{"formula": "Rb2SiSe3", "sg": "P-1", "xc": "r2SCAN meta-GGA", "average ε∞": 3.608, "n_avg (long-wavelength limit, mean over directions)": 1.900}